First-principles data

At the HSE06 level, the Zr_Hf-La_Hf associate in o-HfO2 (space group Pca2_1) shows an acceptor level (−/0) above Ev of 0.75 eV and an acceptor level (−/0) below Ec of 5.33 eV.

According to r²SCAN, the S_C-Ge_Si associate in 4H-SiC has a double donor level (+/2+) above Ev of 2.09 eV and a donor level (0/+) above Ev of 2.35 eV.

According to r2SCAN with HSE06 band edges, the point defect Li_Mg in BaMgF4 (space group Cmc2_1) has a donor level (0/+) above Ev of 0.24 eV, a donor level (0/+) below Ec of 9.08 eV, an acceptor level (−/0) above Ev of 1.50 eV and an acceptor level (−/0) below Ec of 7.82 eV.

At the HSE06 level, Ti on Hf's site next to a vacancy of Si in HfSiO4 (space group I41/amd) (remark: Ti_Hf–v_Si(-4) may not be converged; Ti_Hf–v_Si can rearrange into a lower defect) shows a transition level (4−/3−) above Ev of 2.98 eV and a transition level (4−/3−) below Ec of 4.26 eV.

According to r2SCAN+rVV10 with HSE06 band edges, Cl on S's site in RbKS (space group Pnma) has a donor level (0/+) above Ev of 3.33 eV and a donor level (0/+) below Ec of 0.08 eV.

At the r2SCAN with HSE06 band edges level, O vacancy in Ba3W2O9 (space group R-3c) (site 18e at 0.85 0 0.25) (remark: further charges may be stable) shows a double donor level (+/2+) above Ev of 2.86 eV, a double donor level (+/2+) below Ec of 2.15 eV, a donor level (0/+) above Ev of 2.97 eV and a donor level (0/+) below Ec of 2.04 eV.

At the r2SCAN with HSE06 band edges level, the point defect Li_Mg in BaMgO2 (space group P4/nmm) (remark: further charges may be stable) shows an acceptor level (−/0) above Ev of 1.20 eV and an acceptor level (−/0) below Ec of 2.98 eV.

At the PBE0 level, the H_i-La_Al associate in alpha-Al2O3 (space group R-3c) shows a double donor level (+/2+) above Ev of 0.81 eV and a transition level (−/+) above Ev of 6.03 eV.

At the DD-RSH-CAM level, the point defect V_S in YPS4 (space group I4_1/acd) (Wyckoff position 32g (0.09, 0.11, 0.0)) (remark: further charges may be stable) shows a double donor level (+/2+) above Ev of 1.04 eV, a double donor level (+/2+) below Ec of 2.71 eV, a donor level (0/+) above Ev of 1.39 eV and a donor level (0/+) below Ec of 2.36 eV.

According to r2SCAN with HSE06 band edges, Mg on Al's site in GaAl3As4 (space group P-43m) has an acceptor level (−/0) above Ev of 0.07 eV and an acceptor level (−/0) below Ec of 1.82 eV.